DFT results

orthorhombic perovskite barium metatitanate, substitutional Ag impurity at the Ti site (Ag(Ti)), 1 in 8 by r2SCAN+D3(BJ)-ATM (remark: doubtful: it includes the strain energy of another functional's geometry) -> ΔE_sub 11.42 eV
(010)-oriented MgAuAg3 surface (space group #63), 10.4 Å film by r2SCAN meta-GGA -> near-Fermi-level density of states (DOS, window half-width ≈ 0.2 eV) 0.271 states/eV per atom
indium(II) sulfide, substitutional Sn impurity at the In site (Sn(In)) in a sheet, 1 in 18 by HSE12s -> calculated max. energy gap near EF 1.844 eV, maximum local spin moment 0.123 Bohr magnetons
(110)-oriented MnNi2Al3 surface (space group #123), 4.0 Å film by HSE12 (remark: doubtful: it includes the strain energy of another functional's geometry) -> surface energy σ 1.54 J/m²
Nb5S2 (space group #2), neutral missing Nb atom (v(Nb)) (4-fold site), 28-atom cell, S-rich by WC (remark: doubtful: it includes the strain energy of another functional's geometry) -> E_form 0.95 eV
YBiO2F2 (space group #115), neutral missing Y atom (v(Y)), 24-atom cell by DD-RSH-CAM (remark: doubtful) -> calculated max. energy gap near EF 2.668 eV
fergusonite yttrium orthoniobate (space group #15), substitutional Te impurity at the Nb site (Te(Nb)), 1 in 8 by r2SCAN meta-GGA -> ΔE_sub 7.79 eV
CdHgS2 (space group P-4m2), (100) surface, 10.4 Å film by r2SCAN+rVV10+SOC (remark: doubtful: it includes the strain energy of another functional's geometry) -> surface energy σ 0.47 J/m²
KBC4N4 (space group #88), neutral missing C atom (v(C)), 40-atom cell by r2SCAN50 -> calculated max. energy gap near EF 9.102 eV, calculated gap between the highest occupied and lowest unoccupied levels 9.102 eV, net spin magnetization integrated over the cell 2 Bohr magnetons, maximum local spin moment 1.213 Bohr magnetons
ScHfCu (space group #129) by PET-MAD-S 1.6 (machine-learned potential) -> second-order elastic constant C44 58.28 GPa, Poisson's ratio (Voigt–Reuss–Hill average) 0.280, longitudinal acoustic velocity (polycrystalline average) 4.093 km/s, aggregate shear-wave velocity VS 2.262 km/s, θD from the mean sound velocity 280.4 K
Pd6Cu2Ge (space group #189), neutral antisite Cu on the Pd sublattice (Cu(Pd)) (13-fold site), 27-atom cell by HSE06 hybrid DFT -> near-Fermi-level density of states (DOS, window half-width ≈ 0.4 eV) 0.302 states/eV per atom
NaBH3 (space group #2) by r2SCAN meta-GGA -> electron effective mass m* 0.65 m₀
La4Pt3Au (space group Pmm2), neutral La interstitial, 32-atom cell by r2SCAN meta-GGA -> maximum host-atom displacement Δr_max 2.213 Å
(110)-oriented MnFe3PtPd surface (space group #25), 6.4 Å film by PET-OMat-S (machine-learned potential) -> surface energy σ 1.88 J/m²
(110)-oriented TiAgAl2 surface (space group #99), 8.4 Å film by r2SCAN+SOC (remark: doubtful: it includes the strain energy of another functional's geometry) -> surface energy σ 1.32 J/m²
SrCuBi (space group P-6m2) by MN12-SX -> near-Fermi-level density of states (DOS, window half-width ≈ 0.4 eV) 0.133 states/eV per atom